Compound, Symmetry, System, Functional, Remark, Result, experiment
BiSbSe2Te, C2/m, -, SevenNet-0+D3(BJ) (machine-learned potential), -, lowest zone-center optical phonon frequency (negative if imaginary) 30.00 cm⁻¹, -
MoSeTe, P-3m1, "atomically thin sheet, 3 layers", RPBE, -, harmonic mean of the directional hole effective masses 0.709 m_0, -
BiSbS3, Cm, "sheet, 1 layer", r2SCAN+D3(BJ), -, conduction-band effective mass 0.29 m_0, -
ZrTiVN3, P3m1, "(11-20)-oriented surface, 7.6 Å film", r²SCAN, -, surface energy per unit area 2.5 J/m2, -
NaCl-type sodium hydride, -, "(110)-oriented surface, 3.4 Å film", revPBE, -, calculated band gap Eg 3.0 eV, -
Mo3Ag, P2/m, "point defect N_i[0], 24-atom cell", r2SCAN+SOC, -, electronic DOS in a window of about ±0.4 eV centered on the Fermi energy 0.635 states/eV per atom, -
In2BP2As, I-4m2, "(100)-oriented surface, 7.6 Å film", PET-MAD-S 1.6 (machine-learned potential), -, surface energy per unit area 0.5 J/m2, -
Ni6Sn2BiSb, Pmm2, -, SevenNet-l3i5 (machine-learned potential), -, atomic volume 16 Å3/atom, -
wurtzite indium antimonide, -, "(11-20)-oriented surface, 6.8 Å film", PBE, -, ionisation energy 4.8 eV, InSb (F-43m): ionisation energy = 4.77 eV
Mn3Al, Fm-3m, "(110) surface, 4.0 Å film", PBE, not the ground state; doubtful, WF 4.7 eV, -
full-Heusler VCo2Sn, -, -, r²SCAN, -, electronic DOS in a window of about ±0.2 eV centered on the Fermi energy 0.811 states/eV per atom; average vF 1.729 10⁵ m/s; electron spin polarization in an energy window around EF 100 %; maximum atom-resolved spin moment 1.189 μ_B, -
WMoSe4, P-6m2, "point defect Cr_W, 1 in 4", PET-OMat-S (machine-learned potential), doubtful: it includes the strain energy of another functional's geometry, substitution energy E_sub 0.3 eV, -